formula, symmetry, case, functional, remark, result
copper dialuminide (CuAl2), #140, "free-standing 0.57 nm thick (110) film, 5 atomic layers, both faces Al-terminated and cut 1.35 Å above the next Al layer, 300 K, current along [1-1-1]", RPBE on rescaled r²SCAN geometries, not checked against measurements, ballistic conductance per unit width at E − EF = -0.2 eV 6.98 G₀/nm; ballistic conductance per unit width at E − EF = -0.1 eV 7.26 G₀/nm; ballistic conductance per unit width at E − EF = +0.1 eV 7.57 G₀/nm; ballistic conductance per unit width at E − EF = +0.2 eV 6.91 G₀/nm
cobalt metal (Co), #225, "free-standing 0.52 nm thick (100) film, 3 atomic layers, 300 K, current along [011]", r²SCAN on rescaled PBEsol geometries, not checked against measurements, ballistic conductance per unit width at E − EF = -0.2 eV 8.57 G₀/nm; ballistic conductance per unit width at E − EF = -0.1 eV 7.94 G₀/nm; ballistic conductance per unit width at E − EF = +0.1 eV 8.09 G₀/nm; ballistic conductance per unit width at E − EF = +0.2 eV 8.25 G₀/nm
NiSi, Pnma, "free-standing 0.67 nm thick (010) film, 4 atomic layers, with 3.5 N atoms/nm² adsorbed in an ordered layer on the top face, 300 K, current along [001]", PBEsol on rescaled r²SCAN geometries, not checked against measurements, Sharvin conductance per unit width 2.79 G₀/nm; Sharvin conductance per unit cross section GSh/A 0.325 ×10¹⁵ S/m²; (G_bal/A)/(G_bal/A)_bulk 0.636; conductivity relative to bulk at the same constant relaxation time 0.327; ballistic conductance normalized to the clean-film value in the same crystallographic direction 0.668
Pt, Fm-3m, "free-standing 1.81 nm thick (111) film, 8 atomic layers, 300 K, current along [1-21]", RPBE on rescaled PBEsol geometries, not checked against measurements, Sharvin conductance per unit width 40.5 G₀/nm; Sharvin conductance per unit cross section GSh/A 1.70 ×10¹⁵ S/m²; (G_bal/A)/(G_bal/A)_bulk 0.833; conductivity relative to bulk at the same constant relaxation time 0.695